## Ir on Ga2AsSb(110)
r²SCAN results
γ_int: 0.785 J/m^2

## Fm-3m PtIn2(110) on top of R-3 TiNb3O6(10-11)
r²SCAN+rVV10 results
shortest nearest-neighbor distance across the interface: 2.19 Å
interface dipole Δ: 0.0935 eV

## single-layer MoSi2N4/TiS2 interface
r²SCAN+rVV10 results
ideal work of separation (unrelaxed): 0.300 J/m^2
interfacial separation d_int: 3.26 Å
work function Φ of the contact: 5.92 eV
vacuum level with the sheet relative to that without it: -0.494 eV

## P63/mmc Ru(0001) on P42/mnm GeO2(100)
r²SCAN+rVV10 with HSE06 band edges results
remark: this method failed a lab check: a barrier's change between two metals on one substrate
n-type Schottky barrier height: 0.357 eV
p-type Schottky barrier height: 3.39 eV